Q: What does HSE06 give for the (010) facet of triclinic silver(I) disulfate (Ag2S2O7) in P-1, triclinic (O-terminated, with O beneath, from the bulk band edges)?
A: The electron affinity χ is 3.9 eV.